wurtzite AlN with Sr on 4.17% of the cation sites and Ti on 4.17% of the cation sites, stress-free, one quasi-random Al44Sr2Ti2N48 cell by GGA-PBEsol (remark: not checked against measurements) → cell parameter a 3.157 Å, lattice constant c 5.021 Å